Simulation summary

With DFT-r2SCAN, we obtain for SrAgAl [C2/m] a calculated band gap Eg of 0.00 eV.
Calculations on V2Ti6MgLi3N12 [P-1] with DFT-r2SCAN yield a cell volume per atom of 9.1 A^3/atom.
With r2SCAN+U, we obtain for WAlO4 [P-1] a formation energy per atom of -2.62 eV/atom.
With DFT-HSE06, we obtain for MnTl2F6 [F-43m] a largest atomic magnetic moment of 4.25 Bohr magnetons, a volume magnetization μ0M of 0.00 T and an energy of the lowest non-ferromagnetic order relative to the ferromagnetic state of -16 meV per magnetic atom.